Calculated properties

According to transition-state theory on PBEsol with r2SCAN+rVV10's prefactor, a single Cu adatom on Cu(111) with 1/4 ML of adsorbed I (remark: not checked against measurements; the added element's arrangement is assumed; only a scale, as the barrier is under 3 kT) has a rate constant k_hop(250 °C) per path, easiest direction of 1.5e+11 s⁻¹ and a rate constant k_hop(400 °C) per path, easiest direction of 2.8e+11 s⁻¹. At the transition-state theory on rev-vdW-DF2 with r2SCAN+rVV10's prefactor level, a single Fe atom adsorbed on clean TiN(100) (remark: the same calculation in r2SCAN+rVV10 missed its lab check on barriers) shows a rate constant k_hop(25 °C) per path, easiest direction of 2.5e+06 s⁻¹, a rate constant k_hop(100 °C) per path, easiest direction of 3.9e+07 s⁻¹, a rate constant k_hop(250 °C) per path, easiest direction of 8.9e+08 s⁻¹ and a rate constant k_hop(400 °C) per path, easiest direction of 5.1e+09 s⁻¹. According to r2SCAN, interstitial B in α-quartz SiO2 (P3221) (charge +3, C2 symmetry, local vibrational mode: the 3rd highest of 4, in a phonon gap) has an inclination to the c axis of the motion of the boron atom in the defect of 90 °. At the r2SCAN+rVV10 level, Ti(OMe)4 adsorbed on Si0.5Ge0.5(100)-(2×1), with one H on each dimer atom (coverage 0.82 per nm², intact) (remark: one random arrangement of the alloy) shows a net Bader charge of the adsorbate of -0.04 e and a vacuum energy level shift on adsorption of -0.14 eV. At the HISS level, a H interstitial paired with a H interstitial in monoclinic hafnium(IV) oxide (net spin 1 μB at charge -1 and 0 μB at charge -2, in a metastable form at charge -1) (remark: one charge is never the lowest (negative U); it has rearranged away from the named sites; the pair isn't bound at some charges; such barriers missed their lab check, and real ones can be far lower) shows a height of the crossing point above the initial-state minimum in the configuration coordinate diagram, electron capture at q = -1 of 0.19 eV and an Eb (Marcus), electron capture, q = -1 of 0.17 eV. At the HSE06 level, Sn hopping between interstitial positions in monoclinic zirconium(IV) oxide (path: the lowest for long-range travel along one line, charge 0) (remark: a rival form or path lies close; not checked against measurements) shows a ΔP_min, lowest principal value of the transition-state elastic dipole tensor less the orientational average of the ground-state one (P > 0 for expansion) of 4.1 eV, an intermediate principal component of the activation elastic dipole, saddle point minus orientation-averaged ground state (positive if it expands the crystal) of 11.8 eV and a highest principal value of the activation elastic dipole tensor (saddle point minus orientation-averaged ground state, positive for expansion) of 21.4 eV. According to PBEsol, Sc-doped wurtzite GaN with Sc on 37.5% of cation sites (stress-free, one quasi-random Ga30Sc18N48 cell, lowest unconstrained path found for polarization reversal in 48 formula units) (remark: not checked against measurements) has a ferroelectric switching barrier of 72.2 meV per formula unit. At the scalar-relativistic PBE0 level, a neutral Kr atom interacting with a neutral Hf atom in vacuum (lowest electronic state found, classical scattering by the repulsive part of the potential, by centre-of-mass energy) (remark: not checked against measurements) shows a cross section for momentum transfer at an energy of 100 eV of 5.12 Å², a cross section for momentum transfer at an energy of 300 eV of 3.19 Å², a cross section for momentum transfer at an energy of 1000 eV of 1.76 Å² and a cross section for momentum transfer at an energy of 3000 eV of 0.982 Å². According to PBE0-D3(BJ)//ωB97X-D3(BJ), gaseous c-Si5H10 (name: cyclopentasilane) (remark: not checked against measurements) has a negative-ion vertical detachment energy of 0.68 eV. At the r2SCAN+rVV10 level, the reaction [C2H3O2]* + HfI4 → I* + [C2H3O2]HfI3 at a full inhibitor layer of acetic acid (bound by AcOH + NH2* → C2H3O2* + NH3; 4.3 per nm²), less one molecule per cell, on amorphous Si3N4 film surface with NH2 and NH site densities of 4.3 and 4.3 nm⁻², respectively (1.16 nm² cell) (remark: one patch of a glass that a learned potential made; the slab has a lower form) shows a q_Bader of the reacting Si atom at the transition state of 2.95 e, a q_Bader of the reacting O atom at the transition state of -1.31 e, a q_Bader of the reacting Hf atom at the transition state of 2.23 e and a q_Bader of the reacting I atom at the transition state of -0.48 e. According to ωB97M-V/C-PCM//B3LYP-D4 with no outer waters, the reaction [Co(H2O)6]³⁺ + HO2⁻ ⇌ [Co(HO2)(H2O)5]²⁺ + H2O in aqueous solution (ligand, in any protonation state: peroxide) (remark: the same calculation in ωB97M-V/SMD missed its lab check; a ligand is largely a radical, so the oxidation state is only formal) has a decadic logarithm of the complexation constant at 25 °C of 56.5. At the r2SCAN-D4/SMD//B3LYP-D4 level, the aqueous oxidation of the Si-Si bond of Si(BH3⁻)(SiH3)(OH)-SiH3 (a cluster model of silicon with boron) by peracetic acid (3 further explicit waters, etchant at 1 mol/L, one-step oxidation) (remark: this method missed its lab check) shows a Gibbs free energy barrier at 25 °C (largest rise from the reactants or any preceding minimum) of 57.2 kJ/mol and a log10 of the Eyring rate constant per bond (s⁻¹) at 25 °C and 1 M etchant of 2.8. At the binary-encounter-Bethe (BEB) theory on Hartree-Fock orbitals with an ωB97M-V threshold level, gaseous CF3OCH3 (name: methyl trifluoromethyl ether) (remark: not checked against measurements) shows an electron-impact total ionization cross section (TICS) at 200 eV of 7.23 Å², an electron-impact total ionization cross section (TICS) at 500 eV of 4.75 Å² and an electron-impact total ionization cross section (TICS) at 1000 eV of 3.02 Å². At the r2SCAN on r2SCAN+rVV10 geometries level, the reaction Si-O + HF → Si-F + H-O of one molecule with one Si-O bond in amorphous phase of Si2N2O (at one 1.63 Å bond picked for a low transition state, with the attacked Si bonded to 3 O and 1 N, and the leaving O to 2 Si at an angle of 122° to the bond) (remark: not checked against measurements; a learned potential made the glass) shows an E(pre-reaction complex) − E(empty glass) − E(free molecule) of -0.42 eV. According to HSE06-D3(BJ)//r2SCAN+rVV10, the reaction SiCl4(g) → SiCl3* + Cl* (dissociative adsorption) at the two atoms of one dimer (bare Ge and bare Ge) on otherwise H-covered Ge(001)-2×1 (2.56 nm² cell) (remark: not checked against measurements) has an E_ads before reaction (negative = bound) of -0.62 eV and a product energy referenced to the separated reactants of -2.05 eV. According to ωB97M-V/SMD//B3LYP-D4 with 12 explicit outer waters, [WO2Cl2(OH)2]2- in aqueous media (octahedral, singlet) has a sum of IAO charges on the outer-shell water molecules of -0.34 e. According to PBEsol + transition-state theory with r2SCAN vibrations, copper dialuminide (CuAl2) (I4/mcm, No. 140) (0.2 at.% excess Al) (remark: the same calculation in r2SCAN missed its lab check on diffusion in compounds; a lower path may exist) has an Ea of Cu net-transport diffusivity (not tracer) at 300 °C, ∥ c of 1.20 eV, a log₁₀ of the c-axis Cu diffusivity for net mass transport (not the tracer diffusivity) in cm²/s at 100 °C of -18.7, a log₁₀ of the c-axis Cu diffusivity for net mass transport (not the tracer diffusivity) in cm²/s at 300 °C of -13.0 and a log₁₀ of the c-axis Cu diffusivity for net mass transport (not the tracer diffusivity) in cm²/s at 400 °C of -11.4. According to harmonic transition-state theory on RPBE//rev-vdW-DF2, the reaction CCCC* → 2 C2* on Al-terminated RuAl(100) has a decadic logarithm of the forward rate coefficient in s⁻¹ at 200 °C of 5.3, a decadic logarithm of the forward rate coefficient in s⁻¹ at 300 °C of 6.7, a decadic logarithm of the forward rate coefficient in s⁻¹ at 400 °C of 7.6 and a lg(k_rev/s⁻¹) at 300 °C, site-normalised, unit coverages of 6.8. At the r2SCAN+rVV10 level, an N atom (bonded to 2 C and Sn; one of 2 alike) of intact adsorbed Sn(NMe2)4 on bare Mo(110) slab (coverage 0.89 per nm²) (remark: at best metastable, as a reacted form is lower) shows a smallest bonded N–C distance of 1.44 Å, a largest bonded N–C distance of 1.45 Å, a length of the N–Sn bond of 2.07 Å and a z coordinate relative to the highest non-hydrogen atom of the slab without adsorbate of 3.9 Å. According to ωB97M-V//ωB97X-D3(BJ), the gas-phase dissociative ionization e⁻ + HfCl(OEt) → Hf(OEt) + Cl⁺ + 2 e⁻ (remark: not checked against measurements; the spin-orbit correction may lower a closed shell slightly too much) has a 0 K thermochemical threshold energy of 18.24 eV. At the HSE06 level, an O atom (bonded to 1 Si at 1.61 Å, 1 In at 2.02 Å and 1 Zn at 2.30 Å; 2.6 Å from the defect's centre; 0.5 Å into the amorphous SiO2 from the interface) at an O vacancy with added F (charge +1; 2.1 Å into the amorphous SiO2 from the interface) in a stack of bilayer of a-SiO2 on top of a-InGaZnO4 (remark: one small model of the interface; includes a wider rearrangement of the stack; atoms move off their sites) shows a ground-state IAO charge of O of -0.95 e. At the ωB97M-V/C-PCM//B3LYP-D4 level, the aqueous cleavage of the Ge-Si bond of Ge(OSiH3)(SiH3)2-SiH3 (a cluster model of SiGe under its native oxide) by HF2⁻ (3 further explicit waters, etchant at 1 mol/L, associative path) (remark: this method missed its lab check; ωB97M-V's barriers for Ge and SiGe are far above those from measured etch rates) shows a Gibbs free energy barrier at 25 °C (largest rise from the reactants or any preceding minimum) of 149.6 kJ/mol and a log10 of the Eyring rate constant per bond (s⁻¹) at 25 °C and 1 M etchant of -13.4. According to a collision-limit estimate on ωB97M(2)//PBE0-D3(BJ), the gas-phase reaction Zr(iPr)(NMe2)3 → Zr(NMe2)3 + iPr (remark: not checked against measurements) has a log10 of an upper bound on the high-pressure rate constant in s⁻¹ at 200 °C of -10.2, a log10 of an upper bound on the high-pressure rate constant in s⁻¹ at 300 °C of -5.0 and a log10 of an upper bound on the high-pressure rate constant in s⁻¹ at 400 °C of -1.4. At the ωB97X-D3(BJ) level, the gas-phase oxidative addition MoCp2 + SiH2Cl2 → Mo(SiH2Cl)Cp2Cl shows an activation entropy ΔS‡ at 298 K and 1 bar (triplet pathway, relative to isolated reactants) of -184.4 J/(mol K) and a ZPE correction to ΔH‡ (triplet surface, relative to separated reactants) of 9.0 kJ/mol.